orthorhombic Ca2Ag2Al in #71 by HSE12s => calculated bandgap energy 0.00 eV